First-principles data

m-HfO2(-111), clean surface, ligand transfer O* + COF2 → O-COF* + F*, which hands F to a top Hf atom (originally bonded to 6 O), cell area 1.31 nm²
functional: r2SCAN+rVV10
d(F–Hf) of the new bond in the product: 1.93 Å
d(C–O) of the new bond in the product: 1.27 Å